(100) BeCdSe2 surface (No. 31), 7.8 Å thick film / HSE06 / mean distance to the nearest neighbour 2.293 Å / distance between the film's outermost nuclei 6.600 Å / shortest distance between two atoms 2.160 Å
BaZrO3 (No. 74), point defect Ta_Zr, 1-in-8 replacement / r²SCAN (remark: doubtful) / net spin moment of the cell 0.258 μB / largest spin moment on one atom 0.040 μB